DFT results

We ran PET-OMat-S (machine-learned potential) on B1 indium phosphide (-0.75% uniaxial strain along [111]) and found that its energy relative to the unstrained cell is 0.239 meV/atom and its uniaxial stress, positive in tension is -0.486 GPa.
We ran PBEsol on NbRhBa2O6 in No. 225 and found that its formation energy is -2.51 eV/atom.
When Sn2Mn2Sr in No. 139 is calculated with HSE06, the computed band gap is 0.00 eV.
We ran PBEsol on AgCs2Br in No. 160 (on the lattice of Cs2AgCl) and found that its computed smallest direct gap is 1.944 eV.
When AlGa2InSb3As in No. 1 is calculated with r²SCAN, the mean electron effective mass is 0.05 m_e.
We ran HSE06 on AuAgBa2As2 in No. 187 and found that its computed band gap is 0.00 eV.
We ran LDA on GaMoY in No. 129 (remark: doubtful: it includes the strain energy of another functional's geometry) and found that its formation energy is -0.36 eV/atom.
We ran r²SCAN on Co3YB2 in No. 191 and found that its density of states within about 0.2 eV of the Fermi level is 0.517 states/eV per atom.